Q: What does one-shot HSE06 on r2SCAN+rVV10 orbitals and geometries give for a slab model of the monoclinic ZrO$_{2}$ ($\bar{1}$01) surface (P21/c, free-standing, 8 cation layers) (replacement of 3 O by 2 N at an areal density of 1 per 35 Å² on each face) (remark: not checked against measurements)?
A: The surface energy (mean of both faces, relative to the crystal and free NH3 and H2O at 0 K) is 3.2 J/m², the energy relative to the bulk monoclinic (P21/c) phase and free NH3 and H2O at 0 K is 872.3 meV per cation, the energy change from the bare film (per 3 O replaced by 2 N, taking up NH3 and giving off H2O, negative if favorable) is 3.959 eV and the change in ionisation energy from the bare film (from the bulk band edge, mean of both faces) is 0.24 eV.